DFT results

With r²SCAN + spin-orbit coupling, we obtain for Ta3CrGa2C2 (P3m1) an orbital moment of Cr for c-axis magnetisation of 0.014 Bohr magnetons and a Cr orbital moment for magnetization along the a axis of 0.020 Bohr magnetons.
Calculations on FeNi6Ag (P4/mmm) with r²SCAN + spin-orbit coupling yield an orbital moment of Fe for c-axis magnetisation of 0.054 Bohr magnetons and a Fe orbital moment for magnetization along the a axis of 0.050 Bohr magnetons.
Calculations on CaYCo4Ge4 (P4/mmm) with r²SCAN + spin-orbit coupling yield an orbital moment of Co for c-axis magnetisation of 0.055 Bohr magnetons and a Co orbital moment for magnetization along the a axis of 0.054 Bohr magnetons.
Calculations on ZrMnIn5 (P4/mmm) with r²SCAN + spin-orbit coupling yield an orbital moment of Mn for c-axis magnetisation of 0.012 Bohr magnetons and a Mn orbital moment for magnetization along the a axis of 0.030 Bohr magnetons.